DFT results

Crystal, Case, Theory, Remark, Thermodynamic energy threshold E_thr at 0 K [eV]
gas-phase dissociative ionization e⁻ + SeMe(NHMe) → Se(NHMe) + CH3⁺ + 2 e⁻, -, B2GP-PLYP-D3(BJ)//ωB97X-D3(BJ), not checked against measurements, 11.96
gas-phase dissociative ionization e⁻ + As(iPr)Cl2 → AsCl2 + iPr⁺ + 2 e⁻, -, r²SCAN-D4//ωB97X-D3(BJ), not checked against measurements, 9.67
gas-phase dissociative ionization e⁻ + RuCpEt(CO)2 → RuEt(CO)2⁺ + Cp + 2 e⁻, -, B2GP-PLYP-D3(BJ)//ωB97X-D3(BJ), not checked against measurements, 11.14
gas-phase ion-pair dissociation e⁻ + CH₂CN → CH₂C⁻ + N⁺ + e⁻, parent molecule: cyanomethyl radical, CCSD(T)//ωB97X-D3(BJ), not checked against measurements, 20.31
gas-phase electron-impact dissociative ionization ZrCl₂(NH₂)₂ + e⁻ → Cl⁺ + ZrCl(NH₂)₂ + 2e⁻, -, B2GP-PLYP-D3(BJ)//ωB97X-D3(BJ), not checked against measurements, 18.02
gas-phase electron-impact dissociative ionization CHF₂CF₂ + e⁻ → H⁺ + C₂F₄ + 2e⁻, "parent molecule: 1,1,2,2-tetrafluoroethyl radical", B2GP-PLYP-D3(BJ)//ωB97X-D3(BJ), not checked against measurements, 15.71
gas-phase dissociative electron attachment e⁻ + GeMe(NMe2) → GeMe + NMe2⁻, -, ωB97M-V//ωB97X-D3(BJ), not checked against measurements, 2.77
gas-phase dissociative electron attachment e⁻ + OEt → C2H5⁻ + O, parent molecule: ethoxyl radical, B2GP-PLYP-D3(BJ)//ωB97X-D3(BJ), not checked against measurements; a structure keeps a stray imaginary mode, 4.17
the gas-phase dissociative electron attachment e⁻ + Zr(tBu)Cl3 → Zr(tBu)Cl2 + Cl⁻, -, B2GP-PLYP-D3(BJ)//ωB97X-D3(BJ), not checked against measurements, 1.63
the gas-phase dissociative electron attachment e⁻ + HfH3(SH) → HfH2(SH) + H⁻, -, ωB97M-V//ωB97X-D3(BJ), not checked against measurements, 2.61
the gas-phase dissociative ionization e⁻ + CF3CHF → CF3CH + F⁺ + 2 e⁻, "parent molecule: 1,2,2,2-tetrafluoroethyl radical", r²SCAN-D4//ωB97X-D3(BJ), not checked against measurements, 22.63
the gas-phase dissociative electron attachment e⁻ + Se(OH)(OMe) → Se(OH)⁻ + OCH3, -, PBE0-D3(BJ)//ωB97X-D3(BJ), not checked against measurements, 0.61
gas-phase dissociative ionization e⁻ + [Cu(iPr-amd)]2 → Cu(iPr-amd)⁺ + Cu(iPr-amd) + 2 e⁻, "iPr-amd: N,N'-diisopropylacetamidinato", B2GP-PLYP-D3(BJ)//ωB97X-D3(BJ), not checked against measurements, 11.32
gas-phase dissociative ionization e⁻ + Zr(OMe)4(NH3) → Zr(OMe)3(NH3) + OCH3⁺ (rearranged) + 2 e⁻, -, PBE0-D3(BJ)//ωB97X-D3(BJ), not checked against measurements, 11.97
gas-phase ion-pair formation e⁻ + ZnMe(NCO) → ZnMe⁺ + NCO⁻ + e⁻, -, r²SCAN-D4//ωB97X-D3(BJ), not checked against measurements, 8.56
gas-phase electron-impact dissociative ionization e + CF₃Cl → CF₂Cl⁺ + F + 2e, -, ωB97M-V//ωB97X-D3(BJ), -, 13.67
gas-phase dissociative ionization e⁻ + SiMe3(vinyl) → SiMe3⁺ + C2H3 + 2 e⁻, -, r²SCAN-D4//ωB97X-D3(BJ), not checked against measurements, 10.25
Ta⁻ + Br channel of DEA to gaseous TaBr, -, B2GP-PLYP-D3(BJ)//ωB97X-D3(BJ), "not checked against measurements; includes a large, rough spin-orbit shift; a ground state's spin is unsure; spin-contaminated; an atom's spin-orbit lowering may be too small", 3.80
gas-phase dissociative electron attachment e⁻ + ZrCpH2 → ZrH2 + Cp⁻, -, r²SCAN-D4//ωB97X-D3(BJ), not checked against measurements, 2.77
SiHI⁻ formation by electron attachment to gas-phase SiH₂I with loss of a neutral hydrogen atom, -, r²SCAN-D4//ωB97X-D3(BJ), not checked against measurements, 1.04
gas-phase electron-impact dissociative ionization e + ZrF₄(PH₃) → ZrF₃(PH₃)⁺ + F + 2e, -, PBE0-D3(BJ)//ωB97X-D3(BJ), not checked against measurements, 12.73
polar dissociation of an isolated Sn(O)H molecule to SnO⁺ and H⁻ by electron impact, -, CCSD(T)//ωB97X-D3(BJ), not checked against measurements, 9.66
gas-phase electron-impact dissociative ionization SbCl₂(SH) + e⁻ → Cl⁺ + SbCl(SH) + 2e⁻, -, ωB97M-V//ωB97X-D3(BJ), not checked against measurements, 16.32
gas-phase dissociative electron attachment e⁻ + ZrCl4(NHMe2) → ZrCl3(NHMe2)⁻ + Cl, -, ωB97M-V//ωB97X-D3(BJ), not checked against measurements; a ground state's spin is unsure; spin-contaminated, 3.90